At the RPBE//rev-vdW-DF2 level, ring opening of adsorbed cyclo[CCHCHCHCH] to CHCHCHCHC* on Co(0001) (remark: not checked against measurements) shows a reaction energy (each species adsorbed separately) of -0.40 eV.
At the RPBE//rev-vdW-DF2 level, SiHCl* → SiCl* + H* on the Sc/Si-terminated ScSi(010) surface (lattice constants c < a < b) (remark: not checked against measurements; a bond is so stretched that an adsorbate may be little more than its pieces) shows a reaction energy (each species adsorbed separately) of -0.48 eV.
At the rev-vdW-DF2 level, the Co(CH2CHCH2)_ads → Co_ads + CH2CHCH2_ads step on the Al/Co-terminated CoAl(110) surface (remark: this method puts whole depositions too far uphill; the program warned about an electronic state) shows a reaction energy (each species adsorbed separately) of -0.04 eV.
According to optB88-vdW//rev-vdW-DF2, Al(CH3)3Cl_ads + Rh(PF3)2_ads → Rh(CH3)(PF3)2_ads + Al(CH3)2Cl_ads over Rh(211) (remark: this method puts whole depositions too far uphill; a pose with a barely broken bond is lower) has a reaction energy (each species adsorbed separately) of -0.77 eV.